Computed values

| compound | case | method | mean bond length from Pb to the ligand's amine N [Å] | mean bond length from Pb to the ligand's alcohol OH [Å] | mean bond length from Pb to water [Å] | number of hydrogen bonds donated to the outer waters | number of hydrogen bonds accepted from the outer waters |
|---|---|---|---|---|---|---|---|
| [Pb(C2H7NO)2(H2O)2]²⁺(aq) | pentagonal pyramidal, singlet, ligand bound by 2 alcohol OH and 2 amine N, protonated at coordinated alcohol O ×2; ligand, in any protonation state: ethanolamine | B3LYP-D4/C-PCM with 12 explicit outer waters | 2.535 | 2.671 | 2.830 | 7 | 4 |